First-principles data

[DFT (r2SCAN)] PdPtCuAg intermetallic in R3m: minimum Pd–Cu interatomic distance = 2.62 angstrom, minimum Pt–Cu interatomic distance = 2.63 angstrom, Ag–Ag nearest-neighbor distance = 2.76 angstrom
[DFT (r2SCAN)] LiCuF4 (lithium copper fluoride) in P21/c: minimum Cu–F interatomic distance = 1.77 angstrom, minimum Li–F interatomic distance = 1.95 angstrom
[DFT (r2SCAN)] Y2PtIn8 intermetallic in P4/mmm: V/N = 23.8 Å3/atom
[DFT (r2SCAN)] LaCuO3 in P21/c: O 2p electron count per atom (filled states) = 4.8, occupied O 2p band centre relative to the VBM = -2.34 eV
[DFT (r2SCAN)] Cr3Rh intermetallic in Pm-3n: magnetic moment per atom = 0.00 μ_B/atom
[r2SCAN+U] ordered scheelite-type bismuth iron molybdate: minimum Mo–O interatomic distance = 1.76 angstrom, minimum Fe–O interatomic distance = 1.91 angstrom, minimum Bi–O interatomic distance = 2.20 angstrom
[hybrid DFT (HSE06)] ScTe3 in Cmcm: theoretical band gap = 0.00 eV
[DFT (r2SCAN)] Zr4Co4Ge7 (zirconium cobalt germanide) in I4/mmm: density of states at the Fermi level = 0.44 per eV per atom
[DFT (r2SCAN)] Na2HgPb intermetallic in F-43m: interband ε2 at 0.5 eV = 24, interband ε2 at 0.75 eV = 24, interband ε2 at 1 eV = 21, interband ε2 at 1.25 eV = 18, interband ε2 at 1.5 eV = 18, interband ε2 at 2 eV = 36
[r2SCAN+rVV10] Y3GeTe2 in Immm: reflectance at a wavelength of 450 nm = 32 %, reflectance at a wavelength of 550 nm = 35 %, reflectance at a wavelength of 633 nm = 34 %, reflectance at a wavelength of 650 nm = 34 %
[hybrid DFT (HSE06)] Cs2YPu3O12 in C2/m: theoretical minimum direct band gap = 2.25 eV
[DFT (r2SCAN)] ScRhAl intermetallic in P-62m: interband ε2 at 0.5 eV = 96, interband ε2 at 0.75 eV = 69, interband ε2 at 1 eV = 38, interband ε2 at 1.25 eV = 28, interband ε2 at 1.5 eV = 21, interband ε2 at 2 eV = 16
[r2SCAN+rVV10] C9H19B10N in P-1: mean Bader basin volume V_Bader of C = 10.2 Å^3, mean Bader basin volume V_Bader of H = 8.6 Å^3, mean Bader basin volume V_Bader of B = 5.9 Å^3, mean Bader basin volume V_Bader of N = 16.4 Å^3
[DFT (r2SCAN)] LiCaSn intermetallic in P-6m2: σ_abs/V for a small spherical nanoparticle in water at λ = 400–700 nm = 16 μm²/μm³, σ_abs/V for a small spherical nanoparticle in water at λ = 700–1350 nm = 4.5 μm²/μm³
[DFT (r2SCAN)] Ni5GeP in P4/mmm: compression modulus = 211 GPa
[DFT (r2SCAN)] SrCaCuGeSi2 in Fmmm: Cu 3d electron count per atom (filled states) = 9.8, mean energy of the filled copper 3d states measured from the Fermi level = -3.45 eV, Ge 4s electron count per atom (filled states) = 1.5, mean energy of the filled germanium 4s states measured from the Fermi level = -8.90 eV, Ge 4p electron count per atom (filled states) = 3.6, mean energy of the filled germanium 4p states measured from the Fermi level = -2.74 eV
[DFT (r2SCAN)] CaPd5In2 in I4/mmm: resistivity–mean free path product along the worst axis = 14.4 ×10⁻¹⁶ Ω m²
[r2SCAN+rVV10 shifted to the HSE06 gap] C14H10N2O5Zn in P2/c: long-wavelength limit of the optical refractive index n∞ = 1.88, optical permittivity ε_opt = 3.53, refractive index at a wavelength of 589 nm = 1.99, long-wavelength Δn = 0.576, optical birefringence at 589 nm = 0.728, Abbe number = 8.9
[DFT (r2SCAN)] gehlenite (dicalcium aluminosilicate): enthalpy of formation = -3.30 eV atom⁻¹ [expt.: formation enthalpy = -3981.7 kJ/mol, or -3.439 eV/atom (gehlenite, 298.15 K)]
[r2SCAN+U] Ba3Fe2RuO9 (barium iron ruthenium oxide) in P-3m1: Ba 5p electron count per atom (filled states) = 5.9, mean energy of the filled barium 5p states measured from the Fermi level = -10.64 eV, Fe 3d electron count per atom (filled states) = 5.7, mean energy of the filled iron 3d states measured from the Fermi level = -5.60 eV, Ru 4d electron count per atom (filled states) = 5.5, mean energy of the filled ruthenium 4d states measured from the Fermi level = -4.68 eV
[DFT (r2SCAN)] NdPtSi (neodymium platinum silicide) in I41md: CIELAB lightness L* = 75, redness (a*) = 1, CIELAB b* = 16, colour coordinate C* (CIELAB) = 16
[r2SCAN+rVV10] Sr3CaTe4 (strontium calcium telluride) in Cmmm: electron effective mass mn* (density of states) = 0.82 m_e, NC (300 K) = 1.9e+19 cm⁻³, energy separation to the next conduction band = 0.01 eV, valence-band hole effective mass = 0.64 m_e, hole DOS effective mass = 1.2 m_e, effective DOS Nv (T = 300 K) = 3.3e+19 cm⁻³
[r2SCAN+U+rVV10 shifted to the HSE06 gap] TlWBr3Cl3 in Cm: n(589 nm) at 37° from c = 2.16, refractive index for 589 nm light polarised at an angle of 26° to the b-axis = 2.55, RI at 589 nm (vibration direction 15° from a) = 3.08
[hybrid DFT (HSE06)] C12H17PS3 in P21: theoretical minimum direct band gap = 4.20 eV, theoretical band gap including spin-orbit coupling = 4.13 eV